First-principles data

compound; space group; lab value; theory; remark; net magnetic moment [μB/atom]
Ca2Au3In; R-3m; -; DFT (r2SCAN); -; 0.00
manganese monouranate (MnUO4); R-3m; -; r2SCAN+U; -; 0.00
TaPtSi; Pnma; -; DFT-PBE; -; 0.00
AuNbI6; C2/m; -; r2SCAN+rVV10; -; 0.00
Cs2LiCrI6; P-3m1; -; r2SCAN+rVV10; -; 0.00
Ta2MoSe6; Cm; -; r2SCAN+rVV10; -; 0.00
Li2MgS2; Pmn21; -; hybrid DFT (HSE06); -; 0.00
Ba3Mo2O6; I4/mmm; -; r2SCAN+U; -; 0.00
LiAgTe; F-43m; -; r2SCAN+rVV10; -; 0.00
BaPtTeO6; P312; -; DFT (r2SCAN); -; 0.00
NaLiGaSb; F-43m; -; hybrid DFT (HSE06); -; 0.00
HoAgSe2; P-421m; -; DFT (r2SCAN); 4f moments left out; 0.00
Ti2CoCu3In2; Pn-3m; -; DFT (r2SCAN); -; 0.00
wurtzite lithium bromide; P63mc; -; r2SCAN+rVV10; -; 0.00
Ba2Co2O5; Pba2; -; r2SCAN+U; -; 0.00
TbRhBi; P-62m; -; DFT (r2SCAN); 4f moments left out; 0.00
CsC8P; C2/m; -; r2SCAN+rVV10; -; 0.00
CsCaLuF6; F-43m; -; DFT (r2SCAN); -; 0.00
NaMnTiF6; P-31c; -; DFT (r2SCAN); the magnetic order is undecided; 0.00
Gd2Co7-type La2Co7; -; La2Co7 (P63/mmc): saturation moment per atom = 0.733 μB; DFT (r2SCAN); -; 1.07
K2CoS2; Ibam; -; DFT (r2SCAN); -; 0.00
PSI3; Pnma; -; r2SCAN+D4; -; 0.00
Fe2S; Pnma; -; r2SCAN+rVV10; -; 2.00
RuVCl6; C2; -; r2SCAN+U+rVV10; the magnetic order is undecided; 0.00
V2P2O7; C2/m; -; r2SCAN+rVV10; -; 0.00
VCoAl5; P4/mmm; -; DFT (r2SCAN); -; 0.27
zirconium monohydride (ZrH); R-3m; -; DFT (r2SCAN); -; 0.00
Sc3FeAl3Si2; P-62m; -; DFT-PBE; -; 0.00
Ba3SiO5; I4/mcm; -; DFT-PBE; -; 0.00
manganese(II) diarsenate (Mn2As2O7); C2/m; -; r2SCAN+U+rVV10; -; 0.00
Na3CrO4; I-42m; -; r2SCAN+U; the magnetic order is undecided; 0.12
TlOs(SO4)2; C2/m; -; DFT (r2SCAN); -; 0.00